Q: What does PBEsol give for NbW2Ge2Si4 (Fmm2) (-2.25% uniaxial strain along [010], other dimensions held)?
A: The electronic density of states near the Fermi level (within about 0.2 eV) is 0.281 states/eV per atom, the energy difference ΔE with respect to the unstrained lattice is 11.05 meV/atom and the uniaxial normal stress (compression negative) is -11.51 GPa.

Task: estimate the r2SCAN result for monoclinic RbAsH4 (#5).
Answer: V/N 17.7 Å3/atom

Task: estimate the MACE-MPA-0 (machine-learned potential) result for Ti3VRu2Si4 (Amm2) (+1.5% uniaxial strain along [010]) (remark: doubtful: it relaxed to a cell whose proportions differ from the given one's by over 8%).
Answer: V/N 14.3 Å3/atom

Task: estimate the r2SCAN+SOC result for triclinic Zr2TiHfO2 (#1).
Answer: electronic density of states near the Fermi level (within about 0.4 eV) 0.326 states/eV per atom

Q: What does HSE06 give for trigonal Ga5InAsSb5 (#156)?
A: The calculated electronic band gap is 0.61 eV.

Task: estimate the PBEsol result for TbTe (Fm-3m) (+2% biaxial strain in the (110) plane).
Answer: calculated electronic band gap 0.00 eV

Q: What does PBEsol give for orthorhombic MgCd3S2Te2 (#25)?
A: The calculated smallest valence-to-conduction band gap at the same k-point is 0.790 eV.

Q: What does PBEsol give for tetragonal Pb2In (#139)?
A: The mass density is 10.20 g cm⁻³, the mean nearest-neighbour distance is 3.392 Å, the a is 3.392 Å, the c lattice constant is 14.98 Å and the mean distance d_avg of the 12 nearest atoms from the Pb site is 3.449 Å.

Task: estimate the PET-OMAD-S (machine-learned potential) result for monoclinic Al5P2AsSb2 (#9).
Answer: G_VRH 34.44 GPa, aggregate Young's modulus Y (VRH) 87.73 GPa, maximum zone-centre phonon frequency ω_max of the modelled cell 408.9 cm⁻¹, energy relative to the Imm2 ordering -2.649 meV/atom, Poisson's ratio (Voigt–Reuss–Hill average) 0.274 and H_V (empirical estimate) 5.200 GPa

Task: estimate the vdW-DF-cx result for SnY4S7 (P-3m1).
Answer: formation energy from the elements -1.98 eV per atom

Q: What does MACE-MPA-0 (machine-learned potential) give for TaV2Rh3Ni6 (C2/m) (+3% biaxial strain in the (100) plane)?
A: The energy difference ΔE with respect to the unstrained lattice is 29.67 meV/atom and the mean in-plane stress (negative in compression) is 11.85 GPa.

Task: estimate the DD-r2SCANH result for monoclinic Pb2CN2Cl2 (#12).
Answer: calculated smallest valence-to-conduction band gap at the same k-point 3.831 eV

Task: estimate the MACE-MPA-0 (machine-learned potential) result for orthorhombic CuTa (#63) (remark: doubtful: it relaxed to a cell whose proportions differ from the given one's by over 8%).
Answer: G_VRH 46.60 GPa, aggregate Young's modulus Y (VRH) 126.9 GPa, Poisson's ratio (Voigt–Reuss–Hill average) 0.362, longitudinal wave speed c_L in a polycrystal 4.004 km/s, aggregate shear-wave velocity V_S 1.863 km/s and Debye temperature derived from elastic moduli 252.6 K

Task: estimate the HSE06 result for monoclinic PdS2O5 (#15) (+1.2% biaxial strain in the (010) plane).
Answer: calculated electronic band gap 2.44 eV

Q: What does LDA give for monoclinic CaSrPb2Te4 (#10)?
A: The calculated electronic band gap is 1.36 eV.

Q: What does MACE-MPA-0 (machine-learned potential) give for orthorhombic TlK2PO4 (#44) (-1.5% biaxial strain in the (001) plane)?
A: The energy difference ΔE with respect to the unstrained lattice is 1.900 meV/atom and the mean in-plane stress (negative in compression) is -1.150 GPa.

Task: estimate the r2SCAN result for monoclinic HfIn2Br2I4 (#12) (-3% biaxial strain in the (100) plane).
Answer: hole effective mass (harmonic mean over directions) 0.655 m₀, energy difference ΔE with respect to the unstrained lattice 6.406 meV/atom and mean in-plane stress (negative in compression) -0.932 GPa

Task: estimate the r2SCAN result for tetragonal Ga2CuPtSr (#129) (remark: doubtful).
Answer: electronic density of states near the Fermi level (within about 0.2 eV) 0.466 states/eV per atom

Task: estimate the r2SCAN result for tetragonal Ga2CuLiTe4 (#121) (remark: doubtful).
Answer: conduction-band effective mass 0.18 m₀

Task: estimate the optB86b-vdW result for tetragonal In3Rh2Fe (#123) (remark: not the ground state).
Answer: formation energy from the elements -0.16 eV per atom

Task: estimate the N12-SX result for Ga2InPAs2 (P3m1) (+3% biaxial strain in the (0001) plane, other dimensions held).
Answer: calculated smallest valence-to-conduction band gap at the same k-point 0.778 eV

Q: What does HSE06 give for paramontroseite VO2 (Pnma) (+1% uniaxial strain along [001])?
A: The net magnetization is 0.33 Bohr magnetons per atom.

Task: estimate the HSE06 result for MnRuRhGa (R3m) (at 12 GPa).
Answer: V/N 12.9 Å3/atom

Q: What does MACE-MPA-0 (machine-learned potential) give for Mg2Sn2SiO8 (C2/m)?
A: The formation energy from the elements is -2.22 eV per atom.